DFT results

We ran r2SCAN+rVV10 with HSE06 band edges on Sn at the In position in tetragonal CdIn$_2$GeAs$_4$ (I$\bar{4}$2m) and found that its (1+/0) level relative to the valence band maximum is 0.46 eV and its (1+/0) level's depth below the conduction band minimum is 0.00 eV.

We ran HSE06 hybrid DFT on a Nb-site vacancy in monoclinic lithium orthoniobate (P2/c) and found that its (1+/0) level relative to the valence band maximum is 1.36 eV, its (1+/0) level's depth below the conduction band minimum is 4.12 eV, its (0/1-) level relative to the valence band maximum is 1.95 eV, its (0/1-) level's depth below the conduction band minimum is 3.53 eV, its (1-/2-) level relative to the valence band maximum is 2.39 eV and its (1-/2-) level's depth below the conduction band minimum is 3.09 eV.

When S vacancy in Ag3TaS4 (P-43m) is calculated with r2SCAN+rVV10 with HSE06 band edges, the (0/1-) level relative to the valence band maximum is 2.56 eV and the (0/1-) level's depth below the conduction band minimum is 0.22 eV.

We ran r2SCAN meta-GGA on C on O's site next to F on O's site in bixbyite In2O3 (Ia-3) and found that its (3+/1+) level relative to the valence band maximum is 1.57 eV and its (1+/1-) level relative to the valence band maximum is 1.74 eV.

We ran HSE06 hybrid DFT on Gd at the Th position in orthorhombic dithorium oxide phosphate (Cmce) (remark: 4f levels left out) and found that its (0/1-) level relative to the valence band maximum is 1.52 eV and its (0/1-) level's depth below the conduction band minimum is 5.43 eV.

When Al on Si's site in SiSe2 (I4/mcm) is calculated with DD-RSH-CAM, the (0/1-) level relative to the valence band maximum is 0.89 eV and the (0/1-) level's depth below the conduction band minimum is 2.39 eV.

We ran r2SCAN+rVV10 with HSE06 band edges on a Ca-site vacancy in monoclinic calcium tartrate (C2/c) (remark: further charges may be stable) and found that its (0/2-) level relative to the valence band maximum is 3.01 eV and its (0/2-) level's depth below the conduction band minimum is 3.30 eV.

When S at the O position in monoclinic tantalum pentoxide (Cm) (site 2a at 0.59 0 0.37) is calculated with r2SCAN with HSE06 band edges (remark: further charges may be stable), the (4+/0) level relative to the valence band maximum is 2.14 eV and the (4+/0) level's depth below the conduction band minimum is 2.50 eV.

We ran r2SCAN meta-GGA on P at the Si position paired with N at the O position in zircon (ZrSiO$_4$) (remark: N_O–P_Si(+5) may not be converged; the host may rearrange around N_O–P_Si(+3); the host may rearrange around N_O–P_Si(+5)) and found that its (5+/3+) level relative to the valence band maximum is -0.32 eV.

When antisite Al on the N sublattice in 4H-aluminum nitride (site 2a at 0 0 0.31) is calculated with HSE06 hybrid DFT (remark: further charges may be stable), the (1+/0) level relative to the valence band maximum is 3.60 eV, the (1+/0) level's depth below the conduction band minimum is 1.71 eV, the (0/1-) level relative to the valence band maximum is 3.93 eV, the (0/1-) level's depth below the conduction band minimum is 1.38 eV, the (1-/2-) level relative to the valence band maximum is 4.63 eV and the (1-/2-) level's depth below the conduction band minimum is 0.67 eV.

We ran PBE0 on a native O interstitial paired with Zr at the Hf position in polar orthorhombic hafnium oxide (Pca2$_1$) (remark: the host may rearrange around Zr_Hf–O_i(+2)) and found that its (2+/0) level relative to the valence band maximum is 1.27 eV.

When Cl at the O position in monoclinic Bi$_6$ZnO$_7$(PO$_4$)$_2$ (C2) (site 4c at 0.07 0.91 0.71) is calculated with r2SCAN with HSE06 band edges (remark: further charges may be stable), the (1+/0) level relative to the valence band maximum is 3.13 eV and the (1+/0) level's depth below the conduction band minimum is 0.92 eV.

When a native O interstitial in triclinic calcium metagermanate (P$\bar{1}$) is calculated with r2SCAN with HSE06 band edges, the (1+/0) level relative to the valence band maximum is 1.28 eV, the (1+/0) level's depth below the conduction band minimum is 3.95 eV, the (0/2-) level relative to the valence band maximum is 2.77 eV and the (0/2-) level's depth below the conduction band minimum is 2.46 eV.

We ran HSE06 hybrid DFT on a Ga-site vacancy in orthorhombic Ga$_5$As$_3$S$_3$ (Pmm2) (site 1a at 0 0 0) and found that its (2-/3-) level relative to the valence band maximum is 1.22 eV and its (2-/3-) level's depth below the conduction band minimum is 0.49 eV.

When interstitial O in BaCl2·H2O (Pnma) is calculated with HSE06 hybrid DFT, the (2+/1+) level relative to the valence band maximum is 0.31 eV, the (2+/1+) level's depth below the conduction band minimum is 6.30 eV, the (1+/0) level relative to the valence band maximum is 0.92 eV, the (1+/0) level's depth below the conduction band minimum is 5.70 eV, the (0/2-) level relative to the valence band maximum is 2.86 eV and the (0/2-) level's depth below the conduction band minimum is 3.75 eV.

When F on O's site next to interstitial H in HfSiO4 (I41/amd) is calculated with HSE06 hybrid DFT (remark: the host may rearrange around F_O–H_i(-2)), the (0/2-) level relative to the valence band maximum is 6.33 eV and the (0/2-) level's depth below the conduction band minimum is 0.92 eV.

When a P(Si) center in hexagonal BaHfO9Si3 (P-6c2) is calculated with r2SCAN with HSE06 band edges, the (1+/1-) level relative to the valence band maximum is 5.07 eV and the (1+/1-) level's depth below the conduction band minimum is 1.41 eV.

When a Si-site vacancy in tetragonal MgCdSi$_2$As$_4$ (I$\bar{4}$) (site 2d at 0 0.5 0.75) is calculated with r2SCAN with HSE06 band edges (remark: further charges may be stable), the (3-/4-) level relative to the valence band maximum is 1.71 eV and the (3-/4-) level's depth below the conduction band minimum is 0.18 eV.

When La at the Y position in monoclinic yttrium oxide (site 4i at 0.14 0 0.49) is calculated with r2SCAN with HSE06 band edges, the (1+/0) level relative to the valence band maximum is 0.75 eV, the (1+/0) level's depth below the conduction band minimum is 4.85 eV, the (0/1-) level relative to the valence band maximum is 5.37 eV, the (0/1-) level's depth below the conduction band minimum is 0.24 eV, the (1-/2-) level relative to the valence band maximum is 5.48 eV and the (1-/2-) level's depth below the conduction band minimum is 0.13 eV.

We ran HSE06 hybrid DFT on C at the P position in chalcopyrite zinc germanium phosphide and found that its (0/1-) level relative to the valence band maximum is 0.03 eV and its (0/1-) level's depth below the conduction band minimum is 1.86 eV.

When O at the As position in tetragonal zinc diarsenide (P4$_3$2$_1$2) (site 8b at 0.0 0.98 0.87) is calculated with HSE06 hybrid DFT, the (1+/0) level relative to the valence band maximum is 0.84 eV, the (1+/0) level's depth below the conduction band minimum is 0.89 eV, the (0/1-) level relative to the valence band maximum is 0.95 eV and the (0/1-) level's depth below the conduction band minimum is 0.78 eV.

When Cl at the O position in monoclinic palladium nitrate (P2$_1$/c) (site 4e at 0.03 0.19 0.21) is calculated with DD-RSH-CAM, the (1+/0) level relative to the valence band maximum is 2.09 eV, the (1+/0) level's depth below the conduction band minimum is 3.91 eV, the (0/1-) level relative to the valence band maximum is 3.55 eV and the (0/1-) level's depth below the conduction band minimum is 2.46 eV.

When Ga on Ge's site in B20 RuGe (P213) is calculated with HSE06 hybrid DFT, the (0/1-) level relative to the valence band maximum is 0.00 eV and the (0/1-) level's depth below the conduction band minimum is 0.61 eV.

We ran PBE0 on S at the O position paired with Ag at the Zn position in zinc oxide and found that its (3+/0) level relative to the valence band maximum is 1.10 eV and its (0/1-) level relative to the valence band maximum is 1.94 eV.

When Cl at the O position in monoclinic Lu$_6$Ge$_4$O$_{17}$ (P2/c) (site 4g at 0.49 0.42 0.61) is calculated with HSE06 hybrid DFT, the (1+/1-) level relative to the valence band maximum is 4.30 eV and the (1+/1-) level's depth below the conduction band minimum is 1.08 eV.

When a native In interstitial in monoclinic indium niobate (C2/m) is calculated with HSE06 hybrid DFT, the (3+/1+) level relative to the valence band maximum is 2.71 eV and the (3+/1+) level's depth below the conduction band minimum is 2.35 eV.

When N on O's site in rutile GeO2 (P42/mnm) is calculated with r2SCAN meta-GGA, the (0/1-) level relative to the valence band maximum is 1.41 eV.

We ran r2SCAN with HSE06 band edges on interstitial Sr in Sr2Sn (Pnma) (remark: further charges may be stable) and found that its (2+/1+) level relative to the valence band maximum is 0.56 eV, its (2+/1+) level's depth below the conduction band minimum is 0.03 eV, its (1+/0) level relative to the valence band maximum is 0.58 eV and its (1+/0) level's depth below the conduction band minimum is 0.01 eV.

We ran DD-RSH-CAM on P at the S position in monoclinic zirconium trisulfide (P2$_1$/m) (site 2e at 0.03 0.25 0.83) and found that its (0/1-) level relative to the valence band maximum is 1.46 eV and its (0/1-) level's depth below the conduction band minimum is 0.77 eV.

We ran r2SCAN with HSE06 band edges on Sb at the Te position in trigonal SrSnTeO$_6$ (P312) (remark: further charges may be stable) and found that its (0/1-) level relative to the valence band maximum is 1.76 eV and its (0/1-) level's depth below the conduction band minimum is 2.84 eV.

We ran HSE06 hybrid DFT on C at the O position in cubic SnTe$_3$O$_8$ (Ia$\bar{3}$) (site 16c at 0.17 0.17 0.17) (remark: further charges may be stable) and found that its (4+/2-) level relative to the valence band maximum is 2.89 eV and its (4+/2-) level's depth below the conduction band minimum is 1.76 eV.

We ran r2SCAN with HSE06 band edges on N on S's site in Zn2SeS (P-4m2) and found that its (0/1-) level relative to the valence band maximum is 0.10 eV and its (0/1-) level's depth below the conduction band minimum is 2.66 eV.